Within LDA (CP2K, unrelaxed, minimal basis), a GB in Ru with boundary plane (10-14) is found to have a GB resistance-area product (RA) of 0.4404 fΩ m².